First-principles data

compound; symmetry; case; method; remark; result
Ba2MnCrO6; P4/mmm; -; r2SCAN meta-GGA; "not the ground state; doubtful: it includes the strain energy of another functional's geometry"; formation enthalpy -2.52 eV per atom
MgZnO2; Cm; -0.5% biaxial strain in the (010) plane; GGA-PBEsol; doubtful; direction-averaged hole mass mh (harmonic mean) 0.897 m₀
W3MoO12; I4mm; -0.75% biaxial strain in the (100) plane; PET-OMat-S (machine-learned potential); -; volume 14.1 Å^3/atom
ordered ZrNCl0.5Br0.5; Pmm2; -; MACE-MPA-0+D3(BJ) (machine-learned potential); -; volume 20.6 Å^3/atom
InGa3Al2N6; Cm; +1% biaxial strain in the (001) plane; r2SCAN meta-GGA; -; CBM effective mass 0.21 m₀
2H delafossite silver cobaltite; -; +0.75% biaxial strain in the (0001) plane; HSE06 hybrid DFT; doubtful: the step to a band edge, which was taken from another method's bands, may not hold here; calculated energy gap 2.62 eV
Sc3YB2N6; Cm; -2% biaxial strain in the (100) plane; DFT-LDA; -; CBM effective mass 1.11 m₀
ordered NiGe0.25Si0.75; Pm; +2% uniaxial strain along [010]; SevenNet-0 (machine-learned potential); -; volume 12.6 Å^3/atom